Calculated properties

cubic perovskite cesium tantalate was studied in PBEsol, where its largest normal-mode wavenumber at the simulation cell's Brillouin-zone center equals 784.2 cm-1. LiCa2PSe [P4/mmm] (biaxial ε∥ = -3%, (001) plane) was studied in r2SCAN, where its theoretical Eg equals 1.8 eV. Na2HfBr6 [C2/m] was studied in PET-MAD-S 1.6 (machine-learned potential) (remark: without LO-TO splitting), where its highest phonon wavenumber at q = 0 (without LO–TO splitting) equals 200 cm-1. Within r2SCAN, TlTeS [P1] is found to have an electron band mass of 0.30 m_e. Ga2Al3As5 [Cm] (under 2 GPa) was studied in HSE06, where its theoretical lowest direct band-gap energy E_dir equals 2.449 eV. Cd4SnSe5 [I4/mmm] was studied in r2SCAN+SOC, where its formation enthalpy equals -0.6 eV per atom. SnNbAsO6 [P312] was studied in SOGGA, where its electron band mass equals 0.90 m_e. Within PBEsol, CaBe5As4 [P-3m1] (remark: doubtful: the gap is so narrow that the bands may be inverted) is found to have an electron band mass of 0.42 m_e. Within PBEsol, chalcopyrite silver aluminum selenide (uniaxial [001] strain of +2%) is found to have a theoretical Eg of 1.1 eV. Experimentally, unstrained AgAlSe2 (chalcopyrite, I-42d) has a band gap of 2.55 eV. Al5AsSb4 [I-4] was studied in PBEsol, where its static dielectric constant ε0 equals 13. Co4Hf3Ga [Im-3m] was studied in PBEsol+DMFT, where its largest local d moment surviving at long times in the paramagnet equals 0.377 μB, its max. d-shell μ_inst equals 1.461 μB and its mass enhancement factor equals 1.596. Within HISS+SOC, Cu2InGaSe4 [I-4] is found to have a theoretical Eg of 1.6 eV.